Within RPBE-D3//r²SCAN+rVV10, fluorinated m-HfO2(-111) (18.3 F/nm²) with adsorbed MoCl5 (molecularly adsorbed at 0.76 per nm²) (remark: not checked against measurements; the surface is metastable, as it has a lower form; a bond of the surface opens) is found to have an adsorption energy, defined as E(adsorbate/surface) − E(surface) − E(free adsorbate) of -0.31 eV.
Within CCSD(T)-corrected RPA+rSE//r²SCAN+rVV10, HF on alpha-cristobalite SiO2(101) bearing 4.9 surface Si-H bonds per nm² (molecularly adsorbed at 0.61 per nm²) (remark: not checked against measurements) is found to have an adsorption energy, defined as E(adsorbate/surface) − E(surface) − E(free adsorbate) of -0.26 eV.
Within r²SCAN+rVV10, SiMe3(OMe) adsorbed on bare Ru(0001) (molecularly adsorbed at 0.99 per nm²) (remark: this method missed its lab check) is found to have an adsorption energy, defined as E(adsorbate/surface) − E(surface) − E(free adsorbate) of -1.04 eV.
SiMe3(OMe) adsorbed on Si(100)-(2×1), with one Cl on each dimer atom (molecularly adsorbed at 0.85 per nm²) was studied in r²SCAN+rVV10 (remark: not checked against measurements), where its adsorption energy, defined as E(adsorbate/surface) − E(surface) − E(free adsorbate) equals -0.36 eV.
aniline adsorbed on hydroxylated α-Al2O3(0001), with 15.3 bridging OH per nm² (molecularly adsorbed at 0.73 per nm²) was studied in rev-vdW-DF2//r²SCAN+rVV10 (remark: not checked against measurements), where its adsorption energy, defined as E(adsorbate/surface) − E(surface) − E(free adsorbate) equals -0.65 eV.
Within HSE06-D3//r²SCAN+rVV10, HF adsorbed on β-Si3N4(0001) with 6.0 F and 6.0 NH per nm² (coverage 0.67 per nm², intact) (remark: not checked against measurements) is found to have an adsorption energy, defined as E(adsorbate/surface) − E(surface) − E(free adsorbate) of -0.31 eV.
SiMe2Cl2 adsorbed on bare cubic TaN(100), distorted (molecularly adsorbed at 0.65 per nm²) was studied in r²SCAN+rVV10 (remark: this method missed its lab check; partly dissociated, with a bond stretched by over 18%; the thin slab distorts; the surface is metastable, as it has a lower form; at best metastable, as a reacted form is lower in r2SCAN+rVV10), where its adsorption energy, defined as E(adsorbate/surface) − E(surface) − E(free adsorbate) equals -2.50 eV.
Within RPBE//rev-vdW-DF2, adsorbed MoO2Br on Mo(321) (remark: the same calculation in rev-vdW-DF2 missed its lab check; some starts fell apart, so it may be short-lived) is found to have an energy of adsorption (negative = exothermic) of -5.00 eV and a formation energy relative to Mo(s), HBr(g), H2O(g) and H2(g) of -3.77 eV.
Within HSE06-D3//r²SCAN+rVV10, EtOH adsorbed on bare Si0.5Ge0.5(100), with buckled dimers (p(2×2)) (coverage 0.82 per nm², intact) (remark: the same calculation in r2SCAN+rVV10 missed its lab check; one random arrangement of the alloy) is found to have an adsorption energy, defined as E(adsorbate/surface) − E(surface) − E(free adsorbate) of -1.24 eV.
Within rev-vdW-DF2, (bis(trimethylsilyl)amido)diethylindium adsorbed on bare Cu(111) (molecularly adsorbed at 0.67 per nm²) (remark: the same calculation in r2SCAN+rVV10 missed its lab check) is found to have an adsorption energy, defined as E(adsorbate/surface) − E(surface) − E(free adsorbate) of -1.30 eV.
Within RPBE-D3//r²SCAN+rVV10, Hf(NMe2)4 adsorbed on bare β-Ga2O3(010) (coverage 0.73 per nm², intact) (remark: not checked against measurements; partly dissociated, with a bond stretched by over 18%; the surface is metastable, as it has a lower form; a bond of the surface opens) is found to have an adsorption energy, defined as E(adsorbate/surface) − E(surface) − E(free adsorbate) of -4.38 eV.
EtOH adsorbed on bare anatase TiO2(101) (molecularly adsorbed at 0.86 per nm²) was studied in RPA+rSE@PBEsol//r²SCAN+rVV10 (remark: this method missed its lab check), where its adsorption energy, defined as E(adsorbate/surface) − E(surface) − E(free adsorbate) equals -1.40 eV.
Within optB88-vdW//rev-vdW-DF2, adsorbed CH3NCH2 on Rh(111) (remark: the same calculation in rev-vdW-DF2 missed its lab check) is found to have an energy of adsorption (negative = exothermic) of -1.73 eV and a formation energy relative to CH4(g), NH3(g) and H2(g) of 1.32 eV.